## MgLi4P2 (No. 136)
DFT (PBEsol) results
remark: doubtful: two programs disagree under PBEsol
mean atomic volume: 14.6 Å^3/atom

## AgAlSe2 (No. 115), -0.75% biaxial strain in the (001) plane
DFT (PBEsol) results
remark: without LO-TO splitting
highest-frequency Γ mode without LO–TO splitting: 391 cm^-1

## Al7P4Sb3 (No. 160)
r2SCAN meta-GGA results
remark: without LO-TO splitting
highest-frequency Γ mode without LO–TO splitting: 457 cm^-1

## Ca4Au4BiSb3 (No. 215)
r2SCAN meta-GGA results
heat of formation: -0.89 eV atom⁻¹

## Cs3Ag2Cl2Br3 (I4/mmm), -1% uniaxial strain along [110]
r2SCAN meta-GGA results
mean atomic volume: 37.2 Å^3/atom

## RbIF6 (No. 166)
PET-MAD-S 1.6 (machine-learned potential) results
heat of formation: -2.06 eV atom⁻¹

## WCo (No. 51)
PET-OMat-S (machine-learned potential) results
mean atomic volume: 13.2 Å^3/atom

## MgZnSi2SbP3 (No. 1)
N12 results
mean atomic volume: 21.0 Å^3/atom